| formula | symmetry | theory | density of states within about 0.4 eV of the Fermi level [states/eV per atom] |
|---|---|---|---|
| tetragonal Ti5Te4 | I4/m, #87 | DFT-HSE06 | 0.571 |